At the DFT-LDA level, CaGeSe2O8 (R-3m) shows a heat of formation of -1.10 eV/atom.
According to WC, double perovskite Ba2MgWO6 (remark: doubtful: it includes the strain energy of another functional's geometry) has a heat of formation of -2.83 eV/atom.
At the GGA-PBEsol level, HfCuGeSi (P4/nmm) shows a heat of formation of -0.51 eV/atom.
According to N12, Fe2CoB2 (Immm) (remark: doubtful: it includes the strain energy of another functional's geometry) has a heat of formation of -0.40 eV/atom.
According to HSE, Ag2ZnGeS2Se2 (Fmm2) (remark: doubtful: it includes the strain energy of another functional's geometry) has a heat of formation of -0.43 eV/atom.
At the r2SCAN+rVV10 level, MnGe2F6 (P-1) (remark: doubtful: it includes the strain energy of another functional's geometry) shows a heat of formation of -2.46 eV/atom.
According to PET-MAD-S 1.6 (machine-learned potential), BaPdSn2 (C2/c) has a heat of formation of -0.70 eV/atom.
According to r²SCAN, Mg2Ge2S3Se (R-3m) has a heat of formation of -0.87 eV/atom.
According to DFT-LDA, SnGeS2 (R-3m) has a heat of formation of -0.51 eV/atom.
According to r²SCAN, Au3Cu4Si (P4/mmm) has a heat of formation of 0.00 eV/atom.
According to GGA-PBEsol, LaPt2GeSb (P4/nmm) has a heat of formation of -0.97 eV/atom.
At the r2SCAN+D3(BJ) level, TaTi4S7Se3 (P3m1) shows a heat of formation of -1.43 eV/atom.